Calculated properties

Crystal	Symmetry	Functional	Remark	Result
CaFePoO6	P-31c	r2SCAN+U	-	formation energy -1.56 eV per atom
Cs3PrAc2Se6	C2/m	r2SCAN+rVV10	4f levels left out	energy above hull 4 meV/atom; density 5.48 g/cm³; formation energy with spin-orbit coupling -2.061 eV/atom
VNi₆Ir₂	C2/m	DFT-r2SCAN	-	states at the Fermi level per eV per atom of its element (V 3d) 0.68; states at the Fermi level per eV per atom of its element (Ni 3d) 0.84; states at the Fermi level per eV per atom of its element (Ir 5d) 0.68
Sr2IrAu3Ge4	P-4m2	DFT-r2SCAN	-	states at Fermi level with spin-orbit coupling 0.48 per eV per atom